Within GGA-PBE, monoclinic CdZn4S4Se in Cm is found to have a hole mass (harmonic mean over directions) of 0.359 m_e and an energy of mixing from Cd5S4Se and Zn5S4Se in the Imm2 structure of 7.935 meV/atom.
gamma-gallium selenide was studied in rev-vdW-DF2, where its hole mass (harmonic mean over directions) equals 0.186 m_e. In the lab, GaSe (phase not stated) shows a hole mass of 0.5 m_e (density-of-states, approximate value, p-type, Hall constant).
Within GGA-PBEsol, a nanosheet of Sn2Ge6S3Se5 is found to have a hole mass (harmonic mean over directions) of 0.367 m_e.
Within GGA-PBE, triclinic In3Al3P5As in P1 is found to have a hole mass (harmonic mean over directions) of 0.291 m_e and an energy of mixing from In6P5As and Al6P5As in the R3 structure of 12.91 meV/atom.